Simulation summary

monoclinic ZrO2 [P21/c], N on O's site next to N on O's site, charge -1, spin 1/2, on the O site with 4 Zr at a mean 2.21 Å and the O site with 4 Zr at a mean 2.21 Å, about Ci symmetry, nucleus: O with 4 Zr at 2.15 to 2.30 Å, 2.79 Å from the atom with the most spin, mean of 2 alike | r2SCAN on HSE06 geometries (remark: this charge is never the stable one; in a test radical the isotropic part was over 25% off the all-electron value) | ¹⁷O isotropic hyperfine coupling constant: -4.20 MHz | electron–nuclear dipolar coupling constant T for ¹⁷O (A∥ = A_iso + 2T): -2.65 MHz
alpha-Al2O3, Re-on-Al substitution, charge +2, spin 1, about C1 symmetry, nucleus: O with 3 Al at 1.91 to 2.10 Å and 1 Re at 1.99 Å, 1.99 Å from the atom with the most spin | PBEsol on HSE06 geometries | ¹⁷O isotropic hyperfine coupling constant: -1.04 MHz | electron–nuclear dipolar coupling constant T for ¹⁷O (A∥ = A_iso + 2T): -3.70 MHz | CQ(¹⁷O): 3.06 MHz | net spin within the atom's Voronoi cell: 0.060 electrons